Crystal	System	Theory	Remark	Hf 4f7/2 chemical shift referenced to the substrate's own Hf 4f7/2 line [eV]
hydroxylated monoclinic HfO2 (-111) facet with 2.3 terminal OH and 2.3 μ-OH groups per nm²	surface Hf atom (bonded to 6 O, and to O of the adsorbate; 1.8 Å below the adsorbate-free surface's top heavy atom; one of 2 alike) beside reacted acetylacetone (enol) (split into C5H7O2 (on Hf) and H (on O)), adsorbate coverage of 0.76 per nm²	PBEsol ΔSCF on r²SCAN+rVV10 geometries	its lab check passed, but had no case like this; other products may be lower; less sure for a transition metal in a compound	0.12